SnSi2CGe2 (P3m1), substitutional boron on the carbon site, 1 out of 4 by DFT-PBEsol (remark: doubtful) => substitution energy E_sub -0.80 eV
NaLiY2Se4 (C2/m), (010) surface plane, slab thickness = 8.1 Å by DFT-PBEsol => surface energy 0.76 J/m2
InGaAl2N4 (P3m1), (11-20) surface plane, slab thickness = 4.9 Å by AM05 => E_vac − E_VBM 5.16 eV
Fe4Co (R-3m), (0001) surface plane, slab thickness = 12.3 Å by DFT-PBEsol => near-Fermi-level density of states (DOS, window half-width ≈ 0.2 eV) 0.908 states/eV per atom, spin polarization ratio near the Fermi energy -38.69 %, maximum site-projected spin moment 2.823 μB
pyrite-type HAlO2, (001) surface plane, slab thickness = 9.5 Å by HSE06@PBE => conduction band minimum below the vacuum level 2.27 eV
VCoSi (F-43m) by DFT-r2SCAN => electron effective mass m* 0.39 m_0
fcc silver, zinc on a lattice site, 1 out of 27 by DFT-PBE => lattice parameter a 4.140 Å, average distance from the dopant site to its 12 nearest neighbors 2.907 Å, relative change in mean atomic volume -0.477 %
icosahedral boron arsenide (B6As), neutral arsenic antisite on the boron site (next to 6 B), 56-atom simulation cell, As-rich chemical potentials by revTPSS (remark: doubtful: it includes the strain energy of another functional's geometry) => formation enthalpy 4.29 eV
BAs (boron arsenide), atomically thin sheet by DFT-r2SCAN => conduction band minimum below the vacuum level 4.11 eV
In3AlAsP2Sb (Ima2) by DFT-PBE => mean atomic volume 27.9 Å³ per atom
tetragonal silicon disulfide, (110) surface plane, slab thickness = 14.0 Å by DFT-PBEsol => computed lowest direct band-gap energy E_dir 2.488 eV
CoAg (P4/mmm) by DFT-PBE => near-Fermi-level density of states (DOS, window half-width ≈ 0.4 eV) 1.243 states/eV per atom, spin polarization ratio near the Fermi energy -75.65 %, maximum site-projected spin moment 1.869 μB
YRu2Si2 (I4/mmm), substitutional aluminum on the silicon site, 1 out of 10 by DFT-PBEsol => near-Fermi-level density of states (DOS, window half-width ≈ 0.4 eV) 0.536 states/eV per atom
Pb2ZrTiO6 (P4mm), neutral Pb vacancy, 30-atom cell, from the pure elements by DFT-PBE => formation enthalpy 3.98 eV
Y2O3 (yttrium oxide) (R-3c), neutral hydrogen at an interstitial site, supercell of 30 atoms by HSE06@PBE (remark: doubtful) => computed largest gap near EF 2.607 eV [measured: undoped Y2O3 (Ia-3): band gap = 5.6 eV (approximate)]
NaIn (Fd-3m), (001) surface, 3.7 Å film by DFT (LDA) => computed band-gap energy 0.00 eV
GaAlO3 (R32) by DFT-r2SCAN => mean atomic volume 9.1 Å³ per atom
HfZr3Se4S4 (C2) by GFN1-xTB (tight binding) => mean atomic volume 25.0 Å³ per atom
ScInGaAlN4 (P2/m) by DFT-PBEsol => computed largest gap near EF 1.807 eV, computed energy gap between occupied and unoccupied states 1.807 eV
B2 AlRh (Pm-3m), neutral Al vacancy, 32-atom cell by DFT-r2SCAN => near-Fermi-level density of states (DOS, window half-width ≈ 0.4 eV) 0.176 states/eV per atom
θ-tantalum nitride, neutral nitrogen monovacancy, in-plane strain: -1% biaxial, plane: (0001), cell size: 36 atoms, μ_Ta at the Ta-rich limit by DFT-PBEsol => formation enthalpy 2.46 eV
C49 titanium disilicide, (001) surface plane, slab thickness = 5.3 Å by DFT (LDA) => near-Fermi-level density of states (DOS, window half-width ≈ 0.2 eV) 0.454 states/eV per atom
PbSnTe2 (P4/mmm), (110) surface plane, slab thickness = 9.6 Å by DFT-HSE06 => E_vac − E_VBM 4.42 eV
NiAg (R-3m), (10-10) surface plane, slab thickness = 6.2 Å by DFT-PBEsol => electron work function 4.82 eV